DFT (r2SCAN) gives BAs (F-43m, cubic) (compressive loading in the [110] direction, uniaxial stress state) a length of the most stretched B–As bond at 20% compressive strain of 2.040 Å and a length of the most stretched B–As bond at 22% compressive strain of 2.068 Å. ωB97M-V/SMD//B3LYP-D4 gives the aqueous cleavage of the In-N bond of InF2(H2O)-NHIn(OH)2(H2O) (a cluster model of InN) by HF with H3O⁺ (3 further explicit waters, etchant at 1 mol/L, its parts already together, a path on which the metal first binds the new group) (remark: this method missed its lab check; the change with temperature is unreliable; the metal has fewer neighbors than in many solids, so may react far more easily than its film; the metal may hold too few waters; ωB97M-V's barriers on metals are below measured ones; forms with a further bridge, which can be much lower, were left out) an activation free energy at 80 °C (largest rise from the reactants or any earlier minimum) of 85.8 kJ mol⁻¹ and a log10 of the per-bond transition state theory rate in s⁻¹ at 80 °C with 1 M preformed etchant complex of 0.2. r2SCAN + Landauer transport gives Ru substituting for Al at the Σ9 (221)[1-10] symmetric tilt grain boundary in CsCl-type NiAl (4.06 solute atoms per nm²) (remark: this method missed its lab check on pure metals' clean boundaries; a lower structure may exist; may not be converged) an impurity-induced excess boundary resistance (resistance × area) of 0.37 fΩ m², a RA of 1.49 fΩ m², an average probability of electron reflection of 61.2 % and an area-normalised Landauer conductance, G/A of 0.4108 ×10¹⁵ S/m². r2SCAN molecular dynamics gives the recoil ejection of N from the surface of rearranged form of amorphous Si3N4 with NH2 and NH (kick along the outward normal to the N atom, which has 3 N-Si bonds to the surface and lies 2.80 Å below the highest atom, 1.16 nm² cell at 0 K, one trajectory after a recoil of 11.79 eV) (remark: a learned potential made the glass) a potential energy change at 74.35 fs of 9.89 eV. DFT (r2SCAN) gives a Zn atom (bonded to 4 O; 3.04 Å from the defect) at an O vacancy holding two H (charge 0; as two H on metals; the missing O was bonded to 2 In and 2 Zn; nearest metals In at 2.1 Å, Zn at 2.2 Å, Zn at 2.4 Å, In at 2.8 Å and Zn at 3.0 Å) in indium zinc oxide (amorphous, 1 In per 2 Zn) (remark: such values missed their lab check; a learned potential made the glass; includes a lasting rearrangement of the glass; the sign means little, as η is near 1) a ⁶⁷Zn quadrupolar coupling constant C_Q of -16.1 MHz and a η (EFG) of 1. TASK predicts that V_O with 2 Al replacing 2 adjacent Hf near the a-HfO2/a-InGaZnO4 interface (in the amorphous HfO2, 5.7 Å away from interface 1) (remark: one site in one model; a metastable level in HSE06; the defect moves or rebonds away from this site; includes a wider rearrangement of the stack; involves a charge at which the stack's own anions bond to each other; the same calculation in HSE06 missed its lab check) has an E_t − E_v (+3/+2), a-InGaZnO4 of 1.01 eV. r2SCAN+rVV10 gives the reaction Si-O + HBr → Si-Br + H-O of one molecule with one Si-O bond in HfSiO4 in non-crystalline form (one bond selected for low TS and product energies, r = 1.6 Å, CN(attacked Si) = 4 O, CN(leaving O) = 2 Si, angle at the leaving atom 130°) (remark: a learned potential made the glass; other bonds change too; the highest of 2 saddles; the attacked bond doesn't fully break; a higher saddle may lie on the way) a ZPE(TS) − ZPE(free gas) − ZPE(empty glass) of 0.03 eV. r2SCAN+rVV10 gives the reaction O-H* + SnBr4 → O-SnBr3* + HBr (first ligand exchange) on hydroxylated rutile SnO2 (110) surface with terminal and bridging OH densities of 4.7 and 4.7 nm⁻² respectively (surface cell area 1.29 nm²) (remark: sensitive to the slab's thickness) a transition-state interatomic distance of the H–Br bond made in the reaction of 1.48 Å, a transition-state interatomic distance of the Sn–O bond made in the reaction of 1.95 Å, a TS bond length of the O–H bond that is cleaved of 1.82 Å, a TS bond length of the Sn–Br bond that is cleaved of 3.92 Å and a ν_i(TS), lower bound of 35 cm^-1.